intermetallic Mg$_4$IrCu$_3$ in P4/mmm | SevenNet-0 (machine-learned potential) | G$_H$ 21.54 GPa | Young's modulus (Voigt–Reuss–Hill average) 59.68 GPa | elastic stiffness constant C$_{11}$ 133.3 GPa | elastic stiffness constant C$_{12}$ 44.08 GPa | elastic stiffness constant C$_{13}$ 81.17 GPa | elastic stiffness constant C$_{33}$ 102.8 GPa
Ag3MnF7 in Cm | PET-OMat-S (machine-learned potential) | bulk modulus 29 GPa
C$_2$H$_8$NO$_2$P in P2$_1$/c | LDA | hole eff. mass (directional harmonic avg.) 1.965 m₀
calcium niobium oxide (Ca$_3$Nb$_2$O$_8$) in R$\bar{3}$m | PBEsol | electron effective mass m* 0.46 m₀
chalcopyrite AgAlSe$_2$, +0.5% [001] uniaxial strain | r2SCAN | energy at which optical absorption first reaches 10 per micrometre 3.288 eV | reflectance at 589 nm 21.79 % | RI at 589 nm 2.746 | k at 589 nm 0.108 | RI at 193 nm 2.499 | k at 193 nm 1.616 [experimental value: unstrained AgAlSe2 (chalcopyrite, I-42d): refractive index 2.47]
intermetallic La$_3$Hg$_3$Bi$_4$ in I$\bar{4}$3d | HSE06 | calculated VBM–CBM gap 0.00 eV
potassium barium phosphide (KBaP) in F$\bar{4}$3m, biaxially strained by +2.4% in the (110) plane, cell otherwise fixed | AM05 | calculated VBM–CBM gap 1.07 eV
hafnium niobium phosphide (HfNb$_2$P) in Cmcm | r2SCAN | lattice parameter along the a axis 3.505 Å | unit-cell edge length b 9.892 Å | cell parameter along the c axis 8.008 Å | crystal density 9.457 g/cm³ | mean nearest-neighbour distance 2.590 Å | minimum distance from Nb to its nearest neighbors 2.542 Å